DFT results

Q: What does r2SCAN+rVV10 give for CF2 adsorbed on bare Ge(111), with adatoms and rest atoms (2×2) (coverage 0.60 per nm², intact) (remark: at best metastable, as a reacted form is lower in r2SCAN+rVV10; a bond of the surface opens)?
A: The shortest bond from adsorbate C to surface Ge is 2.04 Å and the largest change in C-F bond length on adsorption is 0.075 Å.